Compound, Case, Method, Remark, ⁶⁷Zn quadrupolar coupling constant C_Q [MHz]
amorphous InZnO_x (In/Zn = 1/5), "Zn atom (bonded to 4 O; 3.83 Å from the defect) at an O vacancy (charge 0; the missing O was bonded to 4 Zn; nearest metals Zn at 1.4 Å, Zn at 1.7 Å, Zn at 2.1 Å, Zn at 2.5 Å and Zn at 3.6 Å)", LAK on r2SCAN geometries, "such values missed their lab check; a learned potential made the glass; the sign means little, as η is near 1", 20.8